{"formula": "ScNi4As2", "sg": "P42/mnm", "xc": "r²SCAN", "Re(ε) at 633 nm": -1.2, "ε2 at 633 nm": 13}
{"formula": "zirconium antimonide Zr5Sb", "sg": "Cmmm, No. 65", "xc": "r²SCAN", "Re(ε) at 633 nm": 0.82, "ε2 at 633 nm": 18}